DFT results

formula  case  functional  remark  isotropic ²⁷Al hyperfine coupling a [MHz]  axial ²⁷Al hyperfine coupling b (A∥ = a + 2b) [MHz]
w-AlN  rhenium replacing aluminum, charge +3, spin 1/2, about Cs symmetry, nucleus: Al with 4 N at 1.84 to 1.98 Å, 3.22 Å from the atom with the most spin, mean of 2 alike  r2SCAN on HSE06 geometries  the isotropic part lacks core polarization  20.7  2.52